DFT results

We ran PBEsol on triclinic SrB₂SnS₆ (No. 2) and found that its cell length a is 6.062 Å, its lattice constant b is 6.069 Å, its unit-cell edge length c is 7.800 Å, its calculated density is 3.140 g/cm3, its mean nearest-neighbor separation is 1.999 Å and its average nearest-neighbor distance around Sn (CN = 6) is 2.573 Å.
When monoclinic AuCu₄Si (No. 12) is calculated with r²SCAN, the cell length a is 6.234 Å, the lattice constant b is 15.84 Å and the unit-cell edge length c is 4.363 Å.
We ran PBEsol on Li substituting for Zn (site 1 of 3) in EuZn11 (I41/amd) (1 in 22) and found that its cell length a is 10.49 Å, its unit-cell edge length c is 6.692 Å, its avg. dopant–NN distance (12 neighbors) is 2.801 Å and its ΔV_atom/V_atom is 0.335 %.
We ran r²SCAN on Ga substituting for Au in orthorhombic AuAl (No. 62) (x_Ga = 12.5%) (remark: doubtful: the cells may differ in a second way, such as a distortion that only some of them made, so their differences needn't come from the stated change) and found that its cell length a is 6.464 Å, its lattice constant b is 3.408 Å, its unit-cell edge length c is 6.262 Å, its avg. dopant–NN distance (10 neighbors) is 2.841 Å and its ΔV_atom/V_atom is -0.159 %.